Calculated properties

crystal & space group & method & remark & ΔEf [eV/atom] \\
\hline
monoclinic Ag2MgSeSiTe3 & #8 & hybrid DFT (HSE06) & - & -0.44 \\
trigonal NiPt2Rh3 & #156 & OFR2 & not the ground state; doubtful: it includes the strain energy of another functional's geometry & 0.07 \\
rhombohedral CoGe2PdSi2 & #166 & r²SCAN-L & doubtful: it includes the strain energy of another functional's geometry & -0.07 \\
tetragonal CuLiRbSe2 & #119 & DFT (LDA) & doubtful: it includes the strain energy of another functional's geometry & -0.83 \\